Q: What does r2SCAN give for rhombohedral Th₃Mo₂Os₅ (space group #166)?
A: The enthalpy of formation is -0.1 eV atom⁻¹.

Q: What does r²SCAN+U+rVV10 give for triclinic VMoF₈ (space group #2)?
A: The cell volume per atom is 14 Å3/atom.

Q: What does HSE06 give for hexagonal Mg₃ZnO₄ (space group #187)?
A: The calculated smallest valence-to-conduction band separation at the same k-point is 4.52 eV.

Task: estimate the r2SCAN result for Sr3Ca2HgO6 (space group C2/m) (no spin).
Answer: enthalpy of formation -2.6 eV atom⁻¹

Q: What does r2SCAN give for Mg3ScAlN4 (space group C2/c)?
A: The enthalpy of formation is -1.3 eV atom⁻¹.

Q: What does r²SCAN+rVV10 give for orthorhombic Mg₅Se₃S₂ (space group #36)?
A: The ρ is 2.86 g/cm³, the decomposition energy ΔE_d (compound minus competing phases) is 35 meV/atom and the atomization energy per atom is 3.86 eV atom⁻¹.

Task: estimate the r²SCAN+U result for triclinic LuMnO₂(BO₃) (space group #2).
Answer: ρ 6.34 g/cm³

Q: What does r²SCAN+U give for CuO (space group C2/c)?
A: The energy of the lowest non-altermagnetic order relative to the lowest altermagnetic order is 1.6 meV per magnetic atom, the avg. altermagnetic splitting ΔE_avg is 0.077 eV and the maximum altermagnetic spin splitting is 0.43 eV.

Task: estimate the r2SCAN result for BaAg2MnO6 (space group P1).
Answer: enthalpy of formation -1.4 eV atom⁻¹

Task: estimate the r2SCAN result for orthorhombic ScVCoB₆ (space group #51).
Answer: enthalpy of formation -0.7 eV atom⁻¹

Q: What does r²SCAN+rVV10 give for trigonal TiAuP (space group #143)?
A: The enthalpy of formation is -0.8 eV atom⁻¹.

Task: estimate the r2SCAN result for trigonal B₅C₂N₅(011̄8) (space group #156) (remark: may be polar).
Answer: E_surf 3.2 J/m2

Q: What does r²SCAN, harmonic give for beta-SrBr2 (space group Fm-3m)?
A: The lowest zone-center optical phonon frequency from r2SCAN (imaginary modes shown as negative) is 104 cm⁻¹, the highest optical phonon frequency at the Gamma point calculated with r2SCAN without LO/TO splitting is 115 cm⁻¹, the lowest phonon frequency at cell-doubling wave vectors from r2SCAN (negative values denote imaginary modes) is 35 cm⁻¹, the r2SCAN most negative phonon frequency (0 if no imaginary modes) is 0 cm⁻¹, the highest frequency in the r²SCAN phonon dispersion is 168 cm⁻¹ and the mode-averaged phonon frequency ω_avg from the r2SCAN meta-GGA is 92 cm⁻¹.

Q: What does r²SCAN+U+rVV10 give for triclinic HoCoFeCl₇ (space group #2) (remark: 4f levels left out)?
A: The calculated smallest valence-to-conduction band separation at the same k-point is 2.60 eV.

Q: What does r2SCAN give for FeZnGa (space group P-3m1)?
A: The ρ is 7.86 g/cm³, the decomposition energy ΔE_d (compound minus competing phases) is 133 meV/atom, the atomization energy per atom is 2.94 eV atom⁻¹ and the electronic density of states at the Fermi level N(E_F) is 0.34 per eV per atom.

Task: estimate the r²SCAN+rVV10 result for monoclinic Re(NH₃)₂O(OH)₂·2H₂O (space group #12) (remark: the magnetic order is undecided).
Answer: maximum atomic magnetic moment μ_max 0.13 μB, saturation magnetization 0.02 T, magnitude of the spin polarisation of the Fermi-level density of states 45 % and energy of the lowest non-ferromagnetic order relative to the ferromagnetic state 0.0 meV per magnetic atom